Computed values

* YAlO3 [R-3c, #167]: HSE06@PBE computed bandgap energy 7.00 eV
* LiPt2 [Fd-3m, #227], point defect Mg_Li, 1 in 8: PBE cell length a 7.439 Å, avg. dopant–NN distance (16 neighbors) 3.133 Å, change in cell volume per atom 0.286 %